Computed values

the gas-phase dissociative ionization e⁻ + GeHEt → GeH⁺ + C2H5 + 2 e⁻ / CCSD(T)//ωB97X-D3(BJ) (remark: not checked against measurements) / thermochemical threshold at 0 K 10.31 eV
the gas-phase dissociative ionization e⁻ + AlMe2(vinyl) → AlMe(vinyl) + CH3⁺ + 2 e⁻ / PBE0-D3(BJ)//ωB97X-D3(BJ) (remark: not checked against measurements) / thermochemical threshold at 0 K 13.40 eV
gas-phase dissociative electron attachment e⁻ + ZrCpMe2 → ZrCpMe⁻ + CH3 / r²SCAN-D4//ωB97X-D3(BJ) (remark: not checked against measurements; a ground state's spin is unsure) / thermochemical threshold at 0 K 2.18 eV
gas-phase reaction e + Cu(CO)₂ → CO⁺ + Cu(CO) + 2e / PBE0-D3(BJ)//ωB97X-D3(BJ) (remark: not checked against measurements) / thermochemical threshold at 0 K 15.26 eV